Ti(SeO3)2 [P21/c] by r2SCAN -> Ti 3d orbital occupancy per atom 1.9, band center ε_3d − E<sub>VBM</sub> of occupied Ti states -3.43 eV, Se 4p orbital occupancy per atom 2.0, band center ε_4p − E<sub>VBM</sub> of occupied Se states -4.71 eV, O 2p orbital occupancy per atom 4.9, band center ε_2p − E<sub>VBM</sub> of occupied O states -2.57 eV
Ba2RhSbN [P4/mmm] by r2SCAN+rVV10 -> Sb 5p orbital occupancy per atom 4.4, barycentre of the filled part of the Sb 5p band referenced to the Fermi energy -1.52 eV, N 2p orbital occupancy per atom 4.1, barycentre of the filled part of the N 2p band referenced to the Fermi energy -3.88 eV
La<sub>2</sub>MgRu [Cmcm] by r2SCAN+rVV10 -> La 5d orbital occupancy per atom 2.3, barycentre of the filled part of the La 5d band referenced to the Fermi energy -1.67 eV, La 4f orbital occupancy per atom 0.2, barycentre of the filled part of the La 4f band referenced to the Fermi energy -1.55 eV, Ru 4d orbital occupancy per atom 7.5, barycentre of the filled part of the Ru 4d band referenced to the Fermi energy -1.88 eV
CaAg<sub>4</sub>Au<sub>8</sub> [I4/mmm] by r2SCAN -> Ag 4d orbital occupancy per atom 9.8, barycentre of the filled part of the Ag 4d band referenced to the Fermi energy -4.79 eV, Au 5d orbital occupancy per atom 9.8, barycentre of the filled part of the Au 5d band referenced to the Fermi energy -4.10 eV
Y4Ir3Ag [R-3m] by r2SCAN -> Y 4d orbital occupancy per atom 2.1, barycentre of the filled part of the Y 4d band referenced to the Fermi energy -2.62 eV, Ir 5d orbital occupancy per atom 8.1, barycentre of the filled part of the Ir 5d band referenced to the Fermi energy -2.46 eV, Ag 4d orbital occupancy per atom 9.7, barycentre of the filled part of the Ag 4d band referenced to the Fermi energy -5.51 eV
CsFeO4 [Pnma] by r2SCAN+U -> Cs 5p orbital occupancy per atom 5.9, band center ε_5p − E<sub>VBM</sub> of occupied Cs states -5.94 eV, Fe 3d orbital occupancy per atom 5.7, band center ε_3d − E<sub>VBM</sub> of occupied Fe states -5.31 eV, O 2p orbital occupancy per atom 4.6, band center ε_2p − E<sub>VBM</sub> of occupied O states -2.67 eV
BaLa<sub>4</sub>S<sub>5</sub> [C2/m] by r2SCAN+rVV10 -> Ba 5p orbital occupancy per atom 5.9, barycentre of the filled part of the Ba 5p band referenced to the Fermi energy -13.92 eV, La 5d orbital occupancy per atom 2.1, La 4f orbital occupancy per atom 0.2, barycentre of the filled part of the La 4f band referenced to the Fermi energy -2.61 eV, S 3p orbital occupancy per atom 4.7
Pd5AlSn [P4/mmm] by r2SCAN -> Pd 4d orbital occupancy per atom 9.4, barycentre of the filled part of the Pd 4d band referenced to the Fermi energy -2.77 eV, Al 3p orbital occupancy per atom 2.0, barycentre of the filled part of the Al 3p band referenced to the Fermi energy -3.12 eV, Sn 5s orbital occupancy per atom 1.4, barycentre of the filled part of the Sn 5s band referenced to the Fermi energy -7.74 eV
Nb<sub>2</sub>V<sub>4</sub>Ge<sub>3</sub>C<sub>3</sub> [C2/c] by r2SCAN -> Ge 4p orbital occupancy per atom 2.8, barycentre of the filled part of the Ge 4p band referenced to the Fermi energy -3.75 eV, C 2p orbital occupancy per atom 3.3, barycentre of the filled part of the C 2p band referenced to the Fermi energy -4.69 eV
Ca<sub>2</sub>Cu<sub>4</sub>AlGe<sub>3</sub> [P-4m2] by r2SCAN -> Ge 4p orbital occupancy per atom 3.6, barycentre of the filled part of the Ge 4p band referenced to the Fermi energy -2.94 eV
AgV2AsO8 [P-3m1] by r2SCAN -> As 4p orbital occupancy per atom 1.0, band center ε_4p − E<sub>VBM</sub> of occupied As states -6.78 eV, O 2p orbital occupancy per atom 4.8, band center ε_2p − E<sub>VBM</sub> of occupied O states -3.11 eV
Au<sub>2</sub>MnIn [Fm-3m] by r2SCAN -> Au 5d orbital occupancy per atom 9.7, barycentre of the filled part of the Au 5d band referenced to the Fermi energy -5.17 eV, Mn 3d orbital occupancy per atom 5.5, barycentre of the filled part of the Mn 3d band referenced to the Fermi energy -3.59 eV, In 5s orbital occupancy per atom 1.4, barycentre of the filled part of the In 5s band referenced to the Fermi energy -6.50 eV